monoclinic HfO₂, Ba-H pair (Ba_Hf–Hᵢ), N↑ − N↓ equivalent to 1 μB at q = -2 and 0 μB at q = -3 by HISS (remark: one charge is never the lowest (negative U); such values missed their lab check) → vertical emission energy if radiative (electron capture at charge -2) 1.20 eV, vertical photoionization energy (electron release from charge -3) 5.18 eV
In-Ga-Zn oxide (amorphous, 10:1:1 metal atomic ratio), In atom (neighbours O at 2.12, 2.14, 2.15, 2.18, 2.30 and 2.33 Å; nearest metal Zn at 2.93 Å; 3.96 Å from the defect) at an O vacancy (charge +2; the missing O was bonded to 4 In; nearest metals In at 2.1 Å, In at 2.2 Å, In at 2.5 Å, In at 2.7 Å and In at 3.0 Å) by LAK on r2SCAN geometries (remark: such values missed their lab check, which had only other elements; a learned potential made the glass; includes a lasting rearrangement of the glass; the sign means little, as η is near 1) → quadrupole coupling C_Q of ¹¹⁵In -61 MHz, field-gradient asymmetry η 0.95
outward migration of chlorine at Ru(0001), 1.7 Cl/nm², subsurface (2.15–4.3 Å) → surface, most stable sites by r2SCAN+rVV10 on rescaled rev-vdW-DF2 geometries (remark: not checked against measurements; metastable, as a structure with a displaced host atom lies over 1 eV lower; the saddle leads to a state with a displaced host atom; not the effective barrier, as the route passes a lower minimum that would trap the atom) → energy of the saddle point relative to the starting site (without zero-point energy) 0.13 eV
reaction of 1,3-cyclohexadiene (chd*) to cyclo[CH₂CHCHCHCHCH]* + H* on Cl-covered Ir(111) with 6.8 Cl per nm², 1.03 nm² cell, chd: 1,3-cyclohexadiene by r2SCAN+rVV10//rev-vdW-DF2 (remark: the same calculation in rev-vdW-DF2 missed its lab check on clean surfaces' barriers; the barrier may be too high, as the path starts above the reactants' lowest state; the layer rearranges into a higher form than its reference, and a lower one may exist; any barrier to entering the layer is left out) → energy of the transition state relative to the gas-phase reactant -1.06 eV
In-Ga-Zn oxide (amorphous, 2:1:3 metal atomic ratio), O atom (of a hydroxyl; neighbours Zn at 2.01 Å (which has 4 O), Zn at 2.02 Å (4 O), Zn at 2.04 Å (4 O); H at 0.979 Å; 0.98 Å from the defect) at interstitial H (charge +1; as a hydroxyl; nearest metals Zn at 2.5 Å, Zn at 2.5 Å, In at 2.7 Å, Zn at 2.7 Å and In at 3.0 Å), spectral broadening 1 eV, measured ZnO peak used as the energy calibration standard by LAK with a full core hole on r2SCAN geometries (remark: such values missed their lab check; a learned potential made the glass) → onset of the O K-edge absorption (where the cross-section reaches 0.25 Mb) 534.18 eV, centroid of the O K-edge absorption (over 528 to 548 eV) 539.36 eV, peak energy of the O K-edge absorption (1st of 2 peaks) 536.9 eV, peak energy of the O K-edge absorption (2nd of 2 peaks) 538.8 eV
(101) face of α-cristobalite (SiO₂) bearing 4.9 single silanols (≡Si–OH) per square nanometre, reaction OH* + AcOH → OAc* + H2O (surface group's replacement), simulation cell of area 1.63 nm² by transition-state theory on rev-vdW-DF2//r2SCAN+rVV10 (remark: not checked against measurements) → log10 of the rate of crossing the barrier in s⁻¹ (from the gas at 1 Torr, per free site, 100 °C) -5.1, log10 of the rate of crossing the barrier in s⁻¹ (from the gas at 1 Torr, per free site, 200 °C) -4.0, log10 of the rate of crossing the barrier in s⁻¹ (from the gas at 1 Torr, per free site, 300 °C) -3.2, log10 of the rate of crossing the barrier in s⁻¹ (from the gas at 1 Torr, per free site, 400 °C) -2.6, log10 of the rate constant of crossing the barrier in s⁻¹ (from the adsorbed state, 100 °C) -4.5, log10 of the rate constant of crossing the barrier in s⁻¹ (from the adsorbed state, 200 °C) -0.9
singly coordinated O bonded to one Al near the a-Al₂O₃/monolayer MoS₂ interface, 0.9 Å into the amorphous Al2O3 from interface 2, total charge 0, reaction: O-H + H′2 → O-H′ + HH′ by HSE06+D3(BJ) + transition-state theory with a kT/h prefactor (remark: one path at one site in one model; not checked against measurements) → log10 of the zero-point-corrected forward rate per second (at 125 °C) -10.2, log10 of the zero-point-corrected forward rate per second (at 400 °C) -0.5, log10 of the zero-point-corrected reverse rate per second (at 125 °C) -10.1, log10 of the zero-point-corrected reverse rate per second (at 400 °C) -0.5
CH₂OH* → CH₂* + OH* on Co/Si-terminated CoSi₂(110) by r2SCAN+rVV10//rev-vdW-DF2 (remark: not checked against measurements) → reaction energy (each species adsorbed separately) -1.60 eV
the gas-phase abstraction IrF6 + GeH3 → IrF5 + GeH3F by ωB97X-D3(BJ) → Ir-F distance (reacting bond in the first reactant) 1.83 Å, Ir-F Mayer bond order (reacting bond in the first reactant) 0.96, Hirshfeld charge on the Ir in the first reactant 0.87 e
bare amorphous Al2O3, C atom (in C2H6Ga; bonded to 3 H and Ga; one of 2 alike) of reacted GaMe3 (split into C2H6Ga (on O) and CH3 (on Al)), coverage 0.90 per nm² by r2SCAN on r2SCAN+rVV10 geometries (remark: one small patch, and a learned potential made the glass; other products may be lower) → Bader charge of C (ground state) -0.45 e, Bader charge of C (with the core hole, counting its charge) -1.25 e, adsorbate's gain of Bader electrons with the core hole (which overstates the charge transfer) 0.14
zinc-blende GaAs [F-43m], Hf on Ga's site, neutral, 1 unpaired electron, 1e20 defects/cm³ by HSE06 (partly with r2SCAN force constants) + T-matrix and Boltzmann transport (remark: the same calculation in r2SCAN missed its lab check; leaves out scattering by the defect's spin or reorientation; from a small supercell, whose images affect the defect strongly; the force constants are rough) → lattice thermal conductivity at 300 K (free paths limited by boundaries to 20 nm) 5.61 W/(m K), lattice thermal conductivity at 300 K (free paths limited by boundaries to 100 nm) 10.3 W/(m K), lattice thermal conductivity at 300 K (free paths limited by boundaries to 1000 nm) 16.0 W/(m K)
aluminum nitride AlN, Mg-vacancy pair (Mg_Al–Vac_Al), N↑ − N↓ equivalent to 2 μB at q = 0 and 3 μB at q = -1 by HISS + one-dimensional multiphonon theory with HSE06 coupling (remark: the spin is unsure; may be a broken-symmetry spin state; the carrier changes its orbital on the way; other routes probably dominate; such values missed their lab check badly, and real capture can be far faster) → direct multiphonon capture cross-section at 300 K (hole capture at charge -1) 1.3e-17 cm²
third reaction intermediate for H₃PO₄-induced rupture of the Hf-O bond in a Hf(OH)₃-OHf(OH)₃ cluster representing HfO₂, in aqueous solution, 1 further explicit water, etchant at 1 mol/L, a path on which the metal first binds the new group; at this point: with the bond whole and a new group other than water on the metal by B3LYP-D4/C-PCM → Hf-O distance (bond to the leaving group) 2.144 Å
amorphous In-Ga mixed oxide with a molar In-to-Ga ratio of 1:1, 17 O atoms (those within 4 Å of the defect) at an O vacancy with one H 2.1 Å away (charge -1; as H on metal; the missing O was bonded to 1 In and 2 Ga; the metals nearest to the vacant site are Ga at 1.4 Å, In at 1.7 Å, Ga at 2.5 Å, Ga at 3.4 Å and Ga at 3.4 Å) by DFT (r2SCAN) (remark: not checked against measurements; a learned potential made the glass; the structure isn't a minimum in HSE06; metals trap two of the electrons, and in HSE06 such forms are almost never as stable as charge +1; without the cell's charged background, about 0.2 eV higher per unit of positive charge) → mean initial-state O 1s binding-energy shift (relative to the same atoms without the defect) -0.21 eV
titanium silicide TiSi [Pnma, No. 62], F randomly substituted for Si, 6.2 defects per 100 lattice sites, i.e. 12% of the Si sublattice by DFT-PBEsol (remark: many defects may have changed form on relaxing) → typical distance from F to the nearest F 3.22 Å, typical distance from F to the nearest Si 2.89 Å, typical distance from F to the nearest Ti 1.98 Å, typical distance from Si to the nearest Si 2.38 Å, typical distance from Si to the nearest Ti 2.53 Å, typical distance from Ti to the nearest Ti 3.12 Å
amorphous Ga-Zn oxide (Ga:Zn = 1:1), O atom (of a hydroxyl; neighbours Ga at 1.92 Å (which has 4 O), Ga at 1.95 Å (4 O); H at 0.974 Å; 0.97 Å from the defect) at an O vacancy holding two H (charge +2; as one H on metal and a hydroxyl; the missing O was bonded to 2 Ga and 1 Zn; nearest metals Ga at 1.9 Å, Ga at 1.9 Å, Ga at 3.5 Å, Zn at 3.8 Å and Ga at 3.8 Å) by DFT (r2SCAN) (remark: such values missed their lab check; a learned potential made the glass; includes a lasting rearrangement of the glass; the sign means little, as η is near 1) → quadrupole coupling C_Q of ¹⁷O 7.39 MHz, field-gradient asymmetry η 0.81
In-Ga-Zn oxide (amorphous, 5:1:6 metal atomic ratio), H atom (neighbours Zn at 1.74 Å (which has 3 O), In at 2.00 Å (4 O); nearest O at 2.73 and 2.74 Å) at an O vacancy holding one H (charge +1; as H on metal; the missing O was bonded to 3 In and 1 Zn; nearest metals Zn at 2.0 Å, In at 2.3 Å, In at 2.4 Å, In at 2.8 Å and In at 2.8 Å) by LAK on r2SCAN geometries (remark: such values missed their lab check, which had only other elements; a learned potential made the glass) → quadrupole coupling C_Q of ²H 0.032 MHz, field-gradient asymmetry η 0.84
AlP [F-43m], Cu on Al's site at the P core of the 30° Shockley partial, Burgers vector 1/6⟨112⟩, line along ⟨110⟩, glide plane (111), core structure: glide set, with its core atoms paired along the line, one defect per 15.5 Å of line by DFT (r2SCAN) → distance from Cu to its nearest atom (in the bulk, charge -1) 2.31 Å, Löwdin charge of Cu (in the bulk, charge -1) 0.86 e, Hirshfeld moment of Cu (in the bulk, charge -1) 0.32 μB
gas-phase dissociative ionization e⁻ + InCl2(hfac) → InCl(hfac) + Cl⁺ + 2 e⁻, hfac: hexafluoroacetylacetonato by PBE0-D3(BJ)//ωB97X-D3(BJ) (remark: not checked against measurements) → thermochemical threshold energy at 0 K 16.77 eV
Si₀.₅Ge₀.₅(100)-p(2×2) (clean, asymmetric-dimer model), Cl atom (bonded to Si of the surface; one of 2 alike) of reacted Cl2 (split into 2 × Cl (on Si)), at a coverage of 0.82/nm² by PBEsol ΔSCF on r2SCAN+rVV10 geometries (remark: not checked against measurements; one random arrangement of the alloy; other products may be lower) → core-level Cl 2p3/2 binding-energy shift (relative to Cl bonded to Cl in gaseous Cl2) -4.33 eV
aqueous [Mo(C6H4O2)(OH)2(H2O)2], octahedral, triplet, ligand bound by 2 phenolic O; ligand, in any protonation state: catecholate by ωB97M-V/SMD//B3LYP-D4 with 12 explicit outer waters → total intrinsic atomic orbital charge on the outer waters 0.11 e
reactant complex of the gas-phase abstraction Ni(tmeda)Cl2 + Cl → Ni(CH3N(CH2)CH2CH2N(CH3)CH3)Cl2 + HCl, doublet; tmeda: tetramethylethylenediamine by PBE0-D3(BJ)//ωB97X-D3(BJ) (remark: not checked against measurements; spin-contaminated) → enthalpy at 298 K relative to the separated reactants -90.6 kJ/mol
niobium phosphide NbP [I4₁md, No. 109], isolated [110] wire in vacuum, 1.58 nm in diameter,, wire stoichiometry Nb₂₉P₂₉, 58 atoms in the 1D unit cell by RPBE on rescaled r2SCAN geometries (remark: partly reconstructed from the ideal cut; functionals differ widely on its moments) → largest atomic magnetic moment 0.78 μB, lowest atomic magnetic moment (negative if opposed to the largest) -0.03 μB, net sum of the atomic magnetic moments (per 58-atom cell) 2.35 μB
indium nitride InN, substitutional La on the In site (La_In), uncharged by DFT-PBEsol → distance from La to N (the 3 nearest N) 2.33 Å, distance from La to N (the 4th nearest N) 2.36 Å
amorphous In-Ga mixed oxide with a molar In-to-Ga ratio of 1:2, O atom (bonded to 1 In and 2 Ga; 2.63 Å from the defect) at an O vacancy holding one H (charge +1; as H on metal; the missing O was bonded to 3 Ga; nearest metals Ga at 1.7 Å, Ga at 1.9 Å, Ga at 2.2 Å, In at 3.2 Å and Ga at 3.7 Å) by LAK on r2SCAN geometries (remark: such values missed their lab check; a learned potential made the glass; includes a lasting rearrangement of the glass) → quadrupole coupling C_Q of ¹⁷O 5.11 MHz
amorphous In-Ga mixed oxide with a molar In-to-Ga ratio of 1:5, O atom (neighbours Ga at 1.77 Å (which has 4 O), Ga at 1.78 Å (4 O); 2.34 Å from the defect) at interstitial H (charge -1; as H on metal; nearest metals In at 1.7 Å, Ga at 2.3 Å, Ga at 2.7 Å, Ga at 2.9 Å and Ga at 3.0 Å) by LAK on r2SCAN geometries (remark: such values missed their lab check; a learned potential made the glass; usually not the lowest form at this charge; includes a lasting rearrangement of the glass; the sign means little, as η is near 1) → quadrupole coupling C_Q of ¹⁷O 4.40 MHz, field-gradient asymmetry η 0.99
bilayer of HfSSe (S-Hf-Se from the bottom) in AbC CbA stacking, site order: bottom to top, uppercase = anion by DFT (LDA) (remark: not checked against measurements) → energy relative to AbC AcB stacking 48.68 meV per unit cell, interlayer spacing between the facing atomic planes 3.447 Å, electrostatic potential step (vacuum above minus below) -153.0 mV
RuHF₄ + SiH₄ → RuH₂F₃ + SiH₃F (gas-phase ligand exchange) by ωB97X-D3(BJ) → Ru-F distance (reacting bond in the first reactant) 1.83 Å, Ru-F Mayer bond order (reacting bond in the first reactant) 0.88, Hirshfeld charge on the Ru in the first reactant 0.88 e, Si-H distance (reacting bond in the second reactant) 1.48 Å, Si-H Mayer bond order (reacting bond in the second reactant) 0.96, Hirshfeld charge on the Si in the second reactant 0.29 e
Ni2Al3 [P-3m1], Mo migration by the vacancy mechanism, on Al's site, paired with a vacancy of Al by DFT (r2SCAN) (remark: not checked against measurements) → solute-vacancy binding energy (positive if they attract) 0.18 eV
gallium nitride GaN, B-Cd pair (B_Ga–Cd_Ga), charge -1, C1 symmetry, local vibrational mode: the 3rd highest of 7 by DFT (r2SCAN) (remark: may lie within the host's longitudinal optical band) → isotope shift of the harmonic wavenumber (¹⁰B in place of ¹¹B at the defect's B) 9.4 cm-1
2H-stacked MoTe₂ (P63/mmc) in which tantalum substitutes for 4.17% of the molybdenum atoms (impurity density 5.4×10²⁰ cm⁻³), layered bulk, periodic dopants (q = 0), undoped r2SCAN+rVV10 cell, w/o SOC by LAK on r2SCAN+rVV10 geometries (remark: the same calculation in HSE06 missed its lab check; the sampled k-points may miss some valleys) → optical effective mass of the holes 1.33 m_e, unscreened plasma energy 0.750 eV
Ta2AlC [P63/mmc], B migration by the interstitial mechanism, at rest B takes a site of C and pushes that atom out, at the highest saddle for diffusion within the (001) plane, B next to 3 Al and 2 Ta by DFT (r2SCAN) (remark: rough, from a coarse k-mesh) → relaxation volume 3.6 Å³